First-principles data

compound & space group & functional & remark & E_form [eV/atom] \\
\hline
Zr2IrCo3 & R-3m & N12 & doubtful: it includes the strain energy of another functional's geometry & -0.50 \\